Computed values

| compound | case | theory | remark | isotropic component of the aluminum-27 hyperfine interaction [MHz] | ²⁷Al dipolar hyperfine coupling b (A_∥ = a_iso + 2b) [MHz] |
|---|---|---|---|---|---|
| AlN | N_i–Ga_Al, charge +1, spin 1, about Cs symmetry, nucleus: Al with 4 N at 1.84 to 1.88 Å, 2.62 Å from the atom with the most spin, mean of 2 alike | hybrid DFT (HSE06) | the isotropic part lacks core polarization | 22.5 | 4.48 |